Calculated properties

Crystal  Space group  Case  Theory  Largest shift of a host atom [Å]
HfZrTi4N6  P-1, No. 2  neutral interstitial O, periodic cell with 24 atoms  r²SCAN  0.254